DFT results

When interfacial Pd in the Rh(111)/Ti-TiN(111) coincidence interface (Ti-terminated TiN) (optimal segregation site, A = 1.00 nm² per solute, coincidence lattice of 16:13 surface meshes, azimuthal rotation 13.9°, TiN strained by -0.4% and -0.4%) is calculated with r²SCAN (remark: an idealized interface, with no sites tried inside the TiN), the shortest Pd-Rh distance from the solute is 2.68 Å, the atoms-in-molecules (AIM) charge of the Pd solute atom is -0.11 e, the magnetic moment of the Pd solute (Hirshfeld) is 0.00 μ_B and the V_Voronoi of the Pd solute is 14.4 Å³.